Computed values

| Crystal | Case | Theory | Remark | Result |
|---|---|---|---|---|
| C₂H₆ on the 2×1 Si(100) surface, each dimer half NH₂- and half H-terminated, with the NH₂ ends all on one side of the row | molecular adsorption, coverage 0.85 nm⁻² | RPBE-D3//r2SCAN+rVV10 | not checked against measurements | adsorption energy E_ads (negative = exothermic) -0.23 eV |
| CH4 adsorbed on hydroxylated monoclinic ZrO2(-111), with 2.3 terminal OH, 2.3 bridging OH and 2.3 H2O per nm² | coverage 0.75 per nm², intact | rev-vdW-DF2//r2SCAN+rVV10 | not checked against measurements | adsorption energy E_ads (negative = exothermic) -0.18 eV |
| HI* on NbSi₂(10-12) (Si-terminated) with 7.8 F per nm² pre-adsorbed | simulation cell of 1.53 nm² in the surface plane | r2SCAN+rVV10//rev-vdW-DF2 | the same calculation in rev-vdW-DF2 missed its lab check on clean surfaces; the surface itself rearranges; the layer rearranges into a lower form than its reference | E_ads (negative if bound) -0.59 eV; coverage-induced change in adsorption energy from the clean surface (positive if weaker) -0.20 eV |
| Mo(C6H6)2 adsorbed on Mo/Si-terminated tetragonal MoSi2(110) | - | r2SCAN+rVV10//rev-vdW-DF2 | the same calculation in rev-vdW-DF2 missed its lab check | E_ads (negative if bound) -0.98 eV; ΔEf (vs. Mo(s), CH₄(g), H₂(g)) 15.02 eV |